First-principles data

[DFT (r2SCAN)] NaIn2GaCl4 (space group P2/m, No. 10): Cl-site bond length averaged over the 6 nearest neighbours = 3.059 Å
[DFT (r2SCAN)] RbK2NaCl4 (space group P2/m, No. 10): Cl-site bond length averaged over the 6 nearest neighbours = 3.122 Å